Simulation summary

Compound	Space group	System	Functional	Remark	Result
fluorine-doped silicate glass (SiOF) with 7 at% F (Si36F8O68 supercell)	-	one Xe atom, bottleneck of one cell, ring = 11 Si + 11 O, d(bottleneck center–nearest atom) = 2.09 Å in the unperturbed host, guest–host d_min = 2.99 Å for Xe···O	r2SCAN+rVV10	the glass is a bond-switching model	length of the hop over the barrier 8.8 Å; largest net move of an atom of the glass in the hop over the barrier 0.9 Å; barrier of that single hop from its shallower side (at coarser settings) 1.36 eV; barrier of that single hop from its deeper side (at coarser settings) 1.69 eV
cyclo-C(CH2CH3)CH2CH2CH2CH adsorbed on Ru(0001)	-	-	detailed balance with unit sticking on optB88-vdW//rev-vdW-DF2	the same calculation in rev-vdW-DF2 missed its lab check on binding energies	log10 of the desorption rate constant in s⁻¹ (200 °C) 2.0; log10 of the desorption rate constant in s⁻¹ (300 °C) 4.8; log10 of the desorption rate constant in s⁻¹ (400 °C) 6.7
a-SiO2 (4.1 OH/nm²)	-	N atom (in C3H8HfN; bonded to 2 C and Hf) of the adsorbed product of the step O-H* + (O)2Hf(NEtMe)2* → (O)3Hf(NEtMe)* + HNEtMe (earlier: Hf(NEtMe)4 binds at O-H and loses NEtMe as HNEtMe, then the grafted group loses NEtMe as HNEtMe to another O-H), coverage 0.69 × 10¹⁴ cm⁻²	PBEsol ΔSCF on r2SCAN+rVV10 geometries	not checked against measurements; one small patch, and a learned potential made the glass; the surface is metastable, as it has a lower form; the product may have lower forms	core-level N 1s binding-energy shift (relative to N bonded to 2 C and Hf in gaseous Hf(NEtMe)4) 0.89 eV
aqueous cleavage of the Ti-N bond of Ti(OOH)(OH)2-NHTi(OH)3 (a cluster model of titanium nitride in peroxide) by acid hydrolysis with H3O⁺	-	3 additional explicit water molecules, 1 M etchant, hydrolysis	ωB97M-V/SMD//B3LYP-D4	this method missed its lab check; includes the metal's uptake of water; the metal may hold too few waters; forms with a further bridge, which can be much lower, were left out	electronic energy of the reactant complex relative to the separated reactants -93.3 kJ/mol; electronic energy of the transition state relative to the separated reactants (Ti-N breaks) -53.2 kJ/mol; electronic energy of the product complex relative to the separated reactants -161.6 kJ/mol
removal of one bromine atom from an isolated CF2BrCF2Br molecule to leave CF2BrCF2	-	parent molecule: 1,2-dibromotetrafluoroethane	CCSD(T)//ωB97X-D3(BJ)	not checked against measurements	bond dissociation energy at 0 K 2.86 eV
orthorhombic nickel monosilicide	Pnma, #62	In at the Si position	optB86b-vdW on r2SCAN geometries	not checked against measurements	solution energy (against bulk In and bulk Si) 1.27 eV
amorphous InGaZnO4 with a low mass density of 5.24 g cm⁻³	-	Ga atom (bonded to 4 O; 3.47 Å from the defect) at an O vacancy (charge 0; the missing O was bonded to 1 In, 1 Ga and 1 Zn; nearest metals Ga at 1.5 Å, Zn at 1.7 Å, In at 2.3 Å, Zn at 3.0 Å and Zn at 3.2 Å)	HSE06 on r2SCAN geometries	such values missed their lab check; a learned potential made the glass; the structure isn't a minimum in HSE06	quadrupole coupling C_Q of ⁷¹Ga 11.8 MHz
clean AlN(10-10)	-	N atom (in C2H6N; bonded to 2 C, and to Al of the surface) of reacted SiH(NMe2)3 (split into C4H13N2Si (on Al and N) and C2H6N (on Al)), coverage 1.08 × 10¹⁴ cm⁻²	HSE06 ΔSCF on r2SCAN+rVV10 geometries	its lab check passed, but had no case like this; other products may be lower	core-level N 1s binding energy (from the vacuum level of the adsorbate-free surface, calibrated to one measured line) 402.52 eV; core-level N 1s binding-energy shift (relative to the substrate's own line) 1.40 eV
SiCl* decomposition to Cl* and Si* over the silicon-terminated (111) facet of C54 TiSi2	-	-	harmonic transition-state theory on RPBE//rev-vdW-DF2	-	log10 of the forward rate constant in s⁻¹ (200 °C) 7.6; log10 of the forward rate constant in s⁻¹ (300 °C) 8.5; log10 of the forward rate constant in s⁻¹ (400 °C) 9.2
wurtzite AlN with Ca on 16.7% of the cation sites and Ti on 16.7% of the cation sites	-	(0001) film at +3% biaxial strain, one quasi-random Al32Ca8Ti8N48 cell	r2SCAN	not checked against measurements	longitudinal sound speed along c at open circuit 8.38 km/s
amorphous In-Ga-Zn oxide (In:Ga:Zn = 3:1:1)	-	-	HSE06	a learned potential made the glass; not checked against measurements	mean electron effective mass 0.238 m_e
surface-bound NH on the mixed Co/Si-terminated (100) plane of CoSi	-	surface cell area 1.17 nm²	optB88-vdW//rev-vdW-DF2	not checked against measurements; the surface itself rearranges; at best metastable in rev-vdW-DF2	mean formation energy per adsorbate (15.4 per nm², against NH3(g) and H2(g)) 0.41 eV; mean formation energy per adsorbate (16.2 per nm², against NH3(g) and H2(g)) 0.44 eV; mean formation energy per adsorbate (17.1 per nm², against NH3(g) and H2(g)) 0.49 eV
surface reaction BH3_ads → BH2_ads + H_ads on Mo(110) with 23.2 × 10¹⁴ cm⁻² of preadsorbed B	-	surface cell area 1.12 nm²	rev-vdW-DF2	not checked against measurements; an adsorbed state may be short-lived	reaction energy (each species adsorbed separately) -0.36 eV
the gas-phase dissociative ionization e⁻ + Si(SiCl3)Cl2 → SiCl2⁺ + SiCl3 + 2 e⁻	-	-	PBE0-D3(BJ)//ωB97X-D3(BJ)	not checked against measurements	thermochemical threshold energy at 0 K 11.15 eV
cubic trinickel aluminide	Pm-3m, #221	O at an interstitial site, H2O and H2 partial pressures of 1 bar each, compound formation neglected	PBEsol on rescaled r2SCAN geometries	not checked against measurements; run without spin, though r2SCAN would give the crystal moments	log10 of the solubility in O atoms per host atom (100 °C) -30.0; log10 of the solubility in O atoms per host atom (400 °C) -17.6; log10 of the solubility in O atoms per host atom (800 °C) -11.7
rutile TiO2 with 2 Ti replaced by Al and 1 oxygen vacancy in a supercell of 16 formula units	-	epitaxial (100) film at a biaxial strain of +1%, most stable of the arrangements tested, P1 structure, in the ideal rutile frame	LDA	the same calculation in r2SCAN+rVV10 missed its lab check; the rutile cell can't hold a distortion that may lower it; the cell is polar, so this may be a frozen ferroelectric's response; r2SCAN+rVV10 missed a lab check of how strain shifts anatase's soft mode; undoped rutile TiO2 comes out much too soft	soft-mode frequency along a 80 cm-1; soft-mode frequency along b 80 cm-1; soft-mode frequency along c 43 cm-1; soft-mode share of the ionic permittivity along a 0.38; soft-mode share of the ionic permittivity along b 0.45; soft-mode share of the ionic permittivity along c 0.92
amorphous SiOCN with 11% H (modelled as Si40O40N18C10H14)	-	reaction Si-C + H2 → Si-H + H-C of one molecule with one Si-C bond, mean over 3 typical bonds	r2SCAN+rVV10	barely checked against measurements; the glass is a bond-switching model; probably about 0.2 eV too low, to judge by coupled cluster on molecules	transition-state energy (relative to the free gas and the empty glass) 3.04 eV; activation barrier (from the molecule's lowest state beside the bond) 2.53 eV
amorphous Si3N4 with 4.3 NH2 and 4.3 NH per nm²	-	tricarbonyl(1,3-cyclohexadiene)ruthenium adsorbed on a full inhibitor layer of acetylacetone (enol) (bound by Hacac + NH2* → C5H7O2* + NH3; 3.4 per nm²), less one molecule per cell,, 1.16 nm² cell, gas at 10 Pa	transition-state theory on optB88-vdW//r2SCAN+rVV10	not checked against measurements; one patch of a glass that a learned potential made; the slab has a lower form; with estimated vibrations	log10 of the equilibrium fractional coverage by the intact molecule, ignoring reactions (250 °C) -5.5
gaseous Al(allyl)	-	name: (allyl)aluminium	binary-encounter-Bethe (BEB) theory on Hartree-Fock orbitals with an ωB97M-V threshold	not checked against measurements	electron-impact ionization rate coefficient (Maxwellian electrons, kT = 2 eV) 1e-15 m³/s; electron-impact ionization rate coefficient (Maxwellian electrons, kT = 3 eV) 5.5e-15 m³/s; electron-impact ionization rate coefficient (Maxwellian electrons, kT = 5 eV) 2.5e-14 m³/s; electron-impact ionization rate coefficient (Maxwellian electrons, kT = 10 eV) 1e-13 m³/s
H-terminated Si(100)-(2×1) (one H per dimer atom)	-	etch step (*Si)2(*SiH)SiH + F2(g) → (*Si)(*SiH)SiHF + *SiF (F2 breaking the Si-Si back bond; biaxially strained by +2%), 1.23 nm² surface cell	rev-vdW-DF2//r2SCAN+rVV10	not checked against measurements	reaction energy (from the separated reactants to the product) -6.69 eV
the gas-phase ion-pair formation e⁻ + NbF2 → NbF⁺ + F⁻ + e⁻	-	-	CCSD(T)//ωB97X-D3(BJ)	not checked against measurements	thermochemical threshold energy at 0 K 10.76 eV
Bi atom inserted into amorphous SiO2	-	average of the lowest-energy sites of the cells	HSE06 on r2SCAN geometries	not checked against measurements; a learned potential made the glass	transition level above valence band (+3/+2) 1.33 eV; transition level above valence band (+2/+1) 2.39 eV; transition level above valence band (+1/0) 3.83 eV; transition level above valence band (0/-1) 6.23 eV
near-interface oxygen vacancy in a-HfO2/a-InGaZnO4	-	site with 2 Ga and 1 In neighbors in amorphous InGaZnO4, 6.3 Å away from interface 1, electron chemical potential at the a-InGaZnO4 VBM, with respect to O2 molecules	r2SCAN	one site in one model; not converged with the cell's size; not checked against measurements	formation energy (charge +1) 3.10 eV
cubic carbon	Fd-3m, #227	uniaxial tension along [100] superimposed on a constant hydrostatic tensile stress of 2 GPa, other stress components relaxed, stress and strain relative to the hydrostatic state	HSE06 on r2SCAN geometries	on a coarse k-mesh that may miss the band edges	band gap (at r2SCAN's highest stress) 0.91 eV
rutile TiO2 with 2 Ti replaced by Al and 1 oxygen vacancy in a supercell of 8 formula units	-	epitaxial (101) film at +2% biaxial strain, lowest in energy of the configurations tested, P1, referred to ideal rutile axes, mechanically clamped monodomain at 0 K	r2SCAN+rVV10 with PBEsol's Born charges and ε∞	this method missed its lab check; the cell is polar, so this may be a frozen ferroelectric's response; undoped rutile TiO2 comes out much too soft	lowest principal static permittivity 24.2; middle principal static permittivity 31.1; highest principal static permittivity 80.3
cubic AlIn3As4	P-43m, #215	Ta at the Al position, ordered alloy	r2SCAN+rVV10 with HSE06 band edges	-	highest stable charge 2 e; lowest stable charge 0.00 e
Si36N22C28H54 model of a-SiCN:H at 39 at% H	-	reaction Si-CH3 + HCl → Si-Cl + CH4 of one molecule with one Si-CH3 bond, site-averaged over 3 representative bonds	PBE0-D3(BJ) on r2SCAN+rVV10 geometries	the same calculation in r2SCAN+rVV10 missed its lab check on reaction energies; the glass is a bond-switching model; many such bonds gave no path	reaction energy (from the free gas and the empty glass, with the by-product removed to the gas, negative if favourable) -1.24 eV
cubic nickel monoaluminide	Pm-3m, #221	[100] tensile test at a constant confining pressure of 8 GPa, other stresses relaxed, stress and strain measured from the hydrostatically compressed state	r2SCAN	-	transverse strain (perpendicular to the load and to [010], at 30% tensile strain) -9.8 %; transverse strain (perpendicular to the load and to [010], at 32.5% tensile strain) -10.2 %; transverse strain (perpendicular to the load and to [010], at 35% tensile strain) -10.5 %; transverse strain (perpendicular to the load and to [010], at 37.5% tensile strain) -10.7 %
180° domain wall on the (31-40) plane in wurtzite InN	-	an IDB* broken by a kink at every 3.5 cells, which steps forward by shifting these kinks along, with both directions across the polar axis strained by +2%	r2SCAN	not checked against measurements; one structure has almost no gap	wall energy 204.6 mJ/m²; barrier for the whole wall to move one step 77.8 mJ/m²
an adatom of C on free-standing monolayer 2H-WS2	-	-	HSE06	the same atoms are lower as another defect; not checked against measurements	formation energy when neutral (from graphite) 6.17 eV
amorphous In-Ga-Zn-O (In:Ga:Zn = 1:3:6)	-	Zn atom (bonded to 5 O; 3.65 Å from the defect) at interstitial H (charge +1; as a hydroxyl; nearest metals Zn at 2.4 Å, Zn at 2.5 Å, Zn at 2.5 Å, Zn at 2.6 Å and Ga at 2.8 Å)	r2SCAN	not checked against measurements; a learned potential made the glass; without the cell's charged background, about 0.2 eV higher per unit of positive charge; with the core hole its sign may differ	initial-state Zn 1s binding-energy shift (relative to its element's mean in the defect-free film) 0.41 eV; initial-state Zn 1s binding-energy shift (relative to the same atom without the defect) 0.15 eV
bare W(110)	-	C atom (in C5MoO5; bonded to O and Mo; one of 3 alike) of the adsorbed product of the step Mo(CO)6 → Mo(CO)5* + CO*, coverage 0.88 per nm²	r2SCAN+rVV10	the product may have lower forms	bond length C-O 1.14 Å; bond length C-Mo 2.04 Å; height above the adsorbate-free surface's top heavy atom 3.3 Å